| compound | space group | functional | plasma frequency [eV] | rms Fermi velocity [×10⁵ m/s] | resistivity times mean free path [×10⁻¹⁶ Ω m²] | lowest plasma frequency [eV] | highest plasma frequency [eV] | resistivity times mean free path along best axis [×10⁻¹⁶ Ω m²] |
|---|---|---|---|---|---|---|---|---|
| Zr4PtZn | I422 | r2SCAN meta-GGA | 3.11 | 2.95 | 16.1 | 2.61 | 3.92 | 10.9 |